Within HSE06@PBE, a two-dimensional crystal of GaSe (isotropic in-plane strain of +1.2%) is found to have a theoretical direct gap Eg,dir of 2.782 eV.

Within PET-MAD-S 1.6 (machine-learned potential), rock-salt LaP in Fm-3m (remark: without LO-TO splitting) is found to have a maximum zone-center phonon frequency (no LO-TO splitting) of 186 1/cm.